Calculated properties

Formula, Symmetry, Method, Remark, Result
Ca2CuIrO6, "P-1, No. 2", HSE, -, "calculated smallest direct band-gap energy Eg,dir 1.83 eV"
C6H16F2N4O2, "P1, No. 1", HSE, -, "calculated smallest direct band-gap energy Eg,dir 6.77 eV; calculated energy gap including spin-orbit interaction 6.77 eV"
Pb3MgBr8, R-3m, HSE, -, "calculated smallest direct band-gap energy Eg,dir 3.70 eV; calculated energy gap including spin-orbit interaction 3.18 eV; calculated smallest direct gap including spin–orbit coupling (SOC) 3.18 eV"
vanadomalayaite (CaVSiO5), -, HSE, -, "calculated smallest direct band-gap energy Eg,dir 2.42 eV"
Fr2TlNbO4, "I-4, No. 82", HSE, -, "calculated smallest direct band-gap energy Eg,dir 3.66 eV; calculated energy gap including spin-orbit interaction 3.38 eV; calculated smallest direct gap including spin–orbit coupling (SOC) 3.56 eV"
Ba3NdRu2O9, P63/mmc, HSE, 4f levels left out, "calculated smallest direct band-gap energy Eg,dir 1.60 eV"
Sr3MgOs2O9, "P-3m1, No. 164", HSE, -, "calculated smallest direct band-gap energy Eg,dir 2.51 eV"
Tl3LaTb2Se6, C2/m, r2SCAN+rVV10, 4f levels left out, "calculated smallest direct band-gap energy Eg,dir 1.98 eV; calculated energy gap including spin-orbit interaction 1.52 eV; calculated smallest direct gap including spin–orbit coupling (SOC) 1.81 eV"
Cs3Pb2US6, "C2/m, No. 12", HSE, -, "calculated smallest direct band-gap energy Eg,dir 2.27 eV"
Li5FeO4, Pbca, HSE, -, "calculated smallest direct band-gap energy Eg,dir 4.54 eV"
MgMnTi(PO4)3, "Cc, No. 9", HSE, -, "calculated smallest direct band-gap energy Eg,dir 2.79 eV"
ScIrCl6, C2, HSE, -, "calculated smallest direct band-gap energy Eg,dir 3.66 eV; calculated energy gap including spin-orbit interaction 3.51 eV; calculated smallest direct gap including spin–orbit coupling (SOC) 3.56 eV"
WMoSe3S, "P-6m2, No. 187", HSE, -, "calculated smallest direct band-gap energy Eg,dir 1.10 eV; calculated energy gap including spin-orbit interaction 0.80 eV; calculated smallest direct gap including spin–orbit coupling (SOC) 0.80 eV"
CdSn2O2BrCl, "Cm, No. 8", r2SCAN+rVV10, -, "calculated smallest direct band-gap energy Eg,dir 2.47 eV; calculated energy gap including spin-orbit interaction 2.32 eV"
Ag6Cl5F, "C2/m, No. 12", HSE, -, "calculated smallest direct band-gap energy Eg,dir 2.12 eV; calculated energy gap including spin-orbit interaction 2.00 eV"
Ni15O16, R-3m, HSE, -, "calculated smallest direct band-gap energy Eg,dir 1.67 eV"